Formula	Space group	Case	Theory	Remark	Result
Al4FeMn	P4/mmm, no. 123	(1 1 0) surface	r2SCAN	on (110), nearest to Fe	H2 dissociation barrier starting from the gas-phase molecule at the r2SCAN level 0.06 eV
C7Ga8Hf	R-3m, no. 166	(0001) surface	r2SCAN	on (0001), next to Ga	H2 dissociation barrier starting from the gas-phase molecule at the r2SCAN level 0.422 eV; ETS for H2 dissociation in r2SCAN 0.42 eV; adsorption energy ΔE_ads of H2 dissociated into neighboring fragments, calculated with r2SCAN -0.64 eV
ZnAlSbTe	R3m	(11-20) surface	r2SCAN	on (11−20), nearest to Al	H2 dissociation barrier starting from the gas-phase molecule at the r2SCAN level 0.977 eV; ETS for H2 dissociation in r2SCAN 0.98 eV
Ca7In3O2	Cmmm	(010) surface	r2SCAN	on the Ca2O side of (010), nearest to Ca	H2 dissociation barrier starting from the gas-phase molecule at the r2SCAN level 0.236 eV; ETS for H2 dissociation in r2SCAN 0.24 eV
InN3Ti4	P6_3/mmc, no. 194	(10-10) surface	r2SCAN	on (10−10), with the saddle 0.09 eV below the gas	H2 dissociation barrier starting from the gas-phase molecule at the r2SCAN level 0 eV
Ho3Cu7Si4	C2/m	(112) surface	r2SCAN	on (112), next to Cu and Ho	H2 dissociation barrier starting from the gas-phase molecule at the r2SCAN level 0.01 eV; kinetic barrier to dissociation of surface-bound H2 with the r2SCAN meta-GGA 0.21 eV; ETS for H2 dissociation in r2SCAN 0.01 eV; adsorption energy ΔE_ads of H2 dissociated into neighboring fragments, calculated with r2SCAN -0.97 eV
AgGe3Te4	Pm	(10-1) surface	r2SCAN	on the GeTe side of (10−1), next to Ge and Te	H2 dissociation barrier starting from the gas-phase molecule at the r2SCAN level 1.017 eV; adsorption energy ΔE_ads of H2 dissociated into neighboring fragments, calculated with r2SCAN 0.54 eV; ETS for H2 dissociation in r2SCAN 1.02 eV
Ge2NbTi2	P4/mbm, no. 127	(2 1 1) surface	r2SCAN	on (211), with the saddle 0.48 eV below the gas	H2 dissociation barrier starting from the gas-phase molecule at the r2SCAN level 0 eV
Ti3InB	Pm-3m	(100) surface	r2SCAN	on the Ti2B side of (100), with the saddle 0.25 eV below the gas	H2 dissociation barrier starting from the gas-phase molecule at the r2SCAN level 0 eV
BiSc6Se3	P2_1/m, no. 11	(1 0 0) surface	the study of a molecule's splitting in DFT (r2SCAN, on a path from the gas that only a learned potential relaxed)	on (100)	H2 dissociation barrier starting from the gas-phase molecule at the r2SCAN level 0 eV
CdMg30O32Zn	P4/mmm, no. 123	(0 0 1) surface	r2SCAN	on the Mg6CdZnO8 side of (001), nearest to Cd and O	H2 dissociation barrier starting from the gas-phase molecule at the r2SCAN level 0.715 eV; adsorption energy ΔE_ads of H2 dissociated into neighboring fragments, calculated with r2SCAN 0.29 eV; ETS for H2 dissociation in r2SCAN 0.72 eV
B6TaZr2	P6/mmm, no. 191	(11-21) surface	r2SCAN	on (11−21), with the saddle 0.16 eV below the gas	H2 dissociation barrier starting from the gas-phase molecule at the r2SCAN level 0 eV
Th2Mn12P7	P-6	(10-10) surface	the study of a molecule's splitting in DFT (r2SCAN, on a path from the gas that only a learned potential relaxed)	on the Mn2P side of (10−10)	H2 dissociation barrier starting from the gas-phase molecule at the r2SCAN level 0 eV
SiSn3Zr5	P6_3/mcm, no. 193	(10-10) surface	the study of a molecule's splitting in DFT (r2SCAN, on a path from the gas that only a learned potential relaxed)	on (10−10)	H2 dissociation barrier starting from the gas-phase molecule at the r2SCAN level 0 eV
Ge2NiPt	P2_1/m, no. 11	(0 1 1) surface	r2SCAN	on (011), next to Ni and Pt	H2 dissociation barrier starting from the gas-phase molecule at the r2SCAN level 0.34 eV; ETS for H2 dissociation in r2SCAN 0.34 eV
AlNi2O4	Fd-3m, no. 227	(3 1 0) surface	the study of a molecule's splitting in DFT (r2SCAN, on a path from the gas that only a learned potential relaxed)	on (310)	H2 dissociation barrier starting from the gas-phase molecule at the r2SCAN level 0 eV
GeRh3Y2	R-3m, no. 166	(01-12) surface	r2SCAN	on (01−12), with the saddle 0.17 eV below the gas	H2 dissociation barrier starting from the gas-phase molecule at the r2SCAN level 0 eV
Sc3ZrN3	I-43m	(100) surface	r2SCAN	on (100), with the saddle 0.05 eV below the gas	H2 dissociation barrier starting from the gas-phase molecule at the r2SCAN level 0 eV
Cd2HgY	Cmcm, no. 63	(1 1 0) surface	r2SCAN	on (110), next to Cd and Y	H2 dissociation barrier starting from the gas-phase molecule at the r2SCAN level 0.152 eV; kinetic barrier to dissociation of surface-bound H2 with the r2SCAN meta-GGA 0.38 eV; ETS for H2 dissociation in r2SCAN 0.15 eV; adsorption energy ΔE_ads of H2 dissociated into neighboring fragments, calculated with r2SCAN -0.14 eV
N2Zr3	R-3c, no. 167	(01-12) surface	r2SCAN	on (01−12), with the saddle 0.34 eV below the gas	H2 dissociation barrier starting from the gas-phase molecule at the r2SCAN level 0 eV
ScZr2N3	Immm	(010) surface	r2SCAN	on (010), next to N and Zr	H2 dissociation barrier starting from the gas-phase molecule at the r2SCAN level 0.536 eV; kinetic barrier to dissociation of surface-bound H2 with the r2SCAN meta-GGA 0.64 eV; ETS for H2 dissociation in r2SCAN 0.54 eV; adsorption energy ΔE_ads of H2 dissociated into neighboring fragments, calculated with r2SCAN 0.33 eV
Cu6Si	R-3m, no. 166	(11-20) surface	r2SCAN	on (11−20), next to Cu	H2 dissociation barrier starting from the gas-phase molecule at the r2SCAN level 0.436 eV; adsorption energy ΔE_ads of H2 dissociated into neighboring fragments, calculated with r2SCAN -0.54 eV; ETS for H2 dissociation in r2SCAN 0.44 eV
AlB2-type MnB2	P6/mmm	(10-11) surface	r2SCAN	on (10−11), next to B and Mn	H2 dissociation barrier starting from the gas-phase molecule at the r2SCAN level 0.422 eV; ETS for H2 dissociation in r2SCAN 0.42 eV
Cu4Sn	I4/m, no. 87	(1 2 1) surface	r2SCAN	on (121), next to Cu	H2 dissociation barrier starting from the gas-phase molecule at the r2SCAN level 0.378 eV; adsorption energy ΔE_ads of H2 dissociated into neighboring fragments, calculated with r2SCAN -0.73 eV; ETS for H2 dissociation in r2SCAN 0.38 eV
Cu3SbTe4	I-42m, no. 121	(1 1 2) surface	r2SCAN	on the Te side of (112), next to Te	H2 dissociation barrier starting from the gas-phase molecule at the r2SCAN level 0.968 eV; adsorption energy ΔE_ads of H2 dissociated into neighboring fragments, calculated with r2SCAN 0.34 eV; ETS for H2 dissociation in r2SCAN 0.97 eV
Ag5AlMg2	Pbam, no. 55	(2 0 1) surface	r2SCAN	on (201), next to Ag	H2 dissociation barrier starting from the gas-phase molecule at the r2SCAN level 1.028 eV; ETS for H2 dissociation in r2SCAN 1.03 eV
BFeSi	Cmcm, no. 63	(1 3 1) surface	r2SCAN	on (131), nearest to Fe	H2 dissociation barrier starting from the gas-phase molecule at the r2SCAN level 0.14 eV
In2NbSe6Ta2	R32, no. 155	(0001) surface	r2SCAN	on (0001), nearest to In	H2 dissociation barrier starting from the gas-phase molecule at the r2SCAN level 2.456 eV; ETS for H2 dissociation in r2SCAN 2.46 eV
BaMg5Ga2	Immm	(010) surface	r2SCAN	on (010), next to Ba and Ga	H2 dissociation barrier starting from the gas-phase molecule at the r2SCAN level 0.481 eV; adsorption energy ΔE_ads of H2 dissociated into neighboring fragments, calculated with r2SCAN -0.16 eV; ETS for H2 dissociation in r2SCAN 0.48 eV
GeMg2Pt5	Pbam, no. 55	(2 0 1) surface	r2SCAN	on (201), nearest to Pt	H2 dissociation barrier starting from the gas-phase molecule at the r2SCAN level 0.009 eV
ordered Na0.5Li0.5AuGe	Pmn2_1, no. 31	(0 1 1) surface	r2SCAN	on the Li2AuGe side of (011), next to Ge	H2 dissociation barrier starting from the gas-phase molecule at the r2SCAN level 0.66 eV; kinetic barrier to dissociation of surface-bound H2 with the r2SCAN meta-GGA 0.76 eV; ETS for H2 dissociation in r2SCAN 0.66 eV; adsorption energy ΔE_ads of H2 dissociated into neighboring fragments, calculated with r2SCAN 0.08 eV
Ag2Al13	P-3m1, no. 164	(01-15) surface	r2SCAN	on (01−15), next to Al	H2 dissociation barrier starting from the gas-phase molecule at the r2SCAN level 0.972 eV; ETS for H2 dissociation in r2SCAN 0.97 eV; adsorption energy ΔE_ads of H2 dissociated into neighboring fragments, calculated with r2SCAN 0.39 eV